Computed values

Ir<sub>2</sub>La<sub>3</sub>RhSn<sub>3</sub> in P-62m
functional: r2SCAN
electron occupation of the 5d subshell per iridium atom: 8.1
Ir 5d-band center vs. E<sub>F</sub> (occupied states): -2.25 eV
electron occupation of the 5s subshell per tin atom: 1.3
Sn 5s-band center vs. E<sub>F</sub> (occupied states): -7.56 eV
electron occupation of the 5p subshell per tin atom: 2.7
Sn 5p-band center vs. E<sub>F</sub> (occupied states): -2.77 eV

MgPd<sub>2</sub>Zr<sub>2</sub> in P4<sub>2</sub>/mnm
functional: r2SCAN
remark: metallic, and in good metals electrons carry most of the heat
ratio of bulk modulus to shear modulus: 3.12
longitudinal sound velocity: 4.92 km/s
transverse speed of sound: 2.33 km/s
average sound velocity: 2.62 km/s
Debye temperature: 291 K
κ<sub>L</sub>,min: 0.74 W m⁻¹ K⁻¹

InK<sub>6</sub>Sb<sub>3</sub> in P1
functional: r2SCAN+rVV10
shortest In–Sb bond length: 2.79 Å
shortest K–Sb bond length: 3.40 Å
smallest potassium–potassium separation d<sub>min</sub>: 3.44 Å

CaRuGe in P4/nmm
functional: r2SCAN
worst-axis resistivity scaling figure of merit ρ<sub>0</sub> × λ: 118 ×10⁻¹⁶ Ω m²

Li<sub>3</sub>Pu<sub>3</sub>S<sub>8</sub>Sn in R-3m
functional: r2SCAN
theoretical band gap with SOC: 0.00 eV

Ca2Au6Si in Fm-3m
functional: r2SCAN
total DOS at the Fermi energy calculated with SOC: 0.33 per eV per atom

Al<sub>6</sub>B<sub>3</sub>FFe<sub>3</sub>NaO<sub>30</sub>Si<sub>6</sub> in R3m
functional: r2SCAN+U shifted to the HSE06 gap
refractive index in the long-wavelength limit: 1.68
high-frequency relative permittivity: 2.83
refractive index at 589 nm: 1.70
zero-frequency electronic birefringence Δn(0): 0.067
Δn(589 nm): 0.076
Abbe number V<sub>d</sub>: 39
lab value: refractive index 1.735 (buergerite (tourmaline), at 589 nm, in the basal plane)

Cs<sub>2</sub>FHg in C2/m
functional: r2SCAN+rVV10
volume-specific absorption cross-section σ<sub>abs</sub>/V of a small sphere in H₂O (400–700 nm): 12 μm²/μm³
volume-specific absorption cross-section σ<sub>abs</sub>/V of a small sphere in H₂O (700–1350 nm): 22 μm²/μm³

NaO<sub>6</sub>UV in P2<sub>1</sub>/c
functional: r2SCAN shifted to the HSE06 gap
refractive index in the long-wavelength limit: 1.98
high-frequency relative permittivity: 3.92
refractive index at 589 nm: 2.04
zero-frequency electronic birefringence Δn(0): 0.070
Δn(589 nm): 0.064
Abbe number V<sub>d</sub>: 21

CrCs<sub>2</sub>I<sub>6</sub>Sr in C2/m
functional: HSE06
theoretical band gap: 2.48 eV

Cl<sub>5</sub>Cs<sub>2</sub>FIr in I4mm
functional: HSE06
theoretical band gap: 1.50 eV

CaO<sub>5</sub>TiV in C2/c
functional: r2SCAN+U
remark: elastically unstable
elastic constant C<sub>11</sub>: 158 GPa
elastic constant C<sub>12</sub>: 81.4 GPa
elastic constant C<sub>13</sub>: 55.6 GPa
elastic constant C<sub>22</sub>: 281 GPa
elastic constant C<sub>23</sub>: 85.1 GPa
elastic constant C<sub>33</sub>: 232 GPa

LaPd2Al5 in Immm
functional: r2SCAN
reflectance at 450 nm: 58 %
reflectance at 550 nm: 59 %
reflectance at 633 nm: 56 %
reflectance at 650 nm: 55 %

Al<sub>2</sub>Cu<sub>3</sub>Pt<sub>3</sub> in Pmmm
functional: r2SCAN
Drude plasma frequency: 4.73 eV
root-mean-square Fermi velocity: 7.24 ×10⁵ m/s
ρ·λ: 17.2 ×10⁻¹⁶ Ω m²
minimum unscreened plasma frequency: 3.77 eV
max. plasma freq.: 5.29 eV
product of resistivity and electron mean free path along the most favourable axis: 15.0 ×10⁻¹⁶ Ω m²

BaAuAl2Ge in I4mm
functional: r2SCAN
L* value: 78
colour parameter a*: -3
CIELAB b*: -2
C* value in CIELAB color space: 4

Cr<sub>3</sub>MgO<sub>12</sub>Y<sub>4</sub> in P-1
functional: r2SCAN+U
shortest Cr–O bond length: 1.89 Å
shortest Mg–O bond length: 2.00 Å
shortest Y–O bond length: 2.21 Å